formula; symmetry; method; remark; result
Y₅Ru₂O₁₂; C2/m; HISS; -; magnetic moment per atom 0.26 μB per atom
MoCoGe4; Pmc21; r2SCAN+rVV10; doubtful: it includes the strain energy of another functional's geometry; formation enthalpy 0.00 eV per atom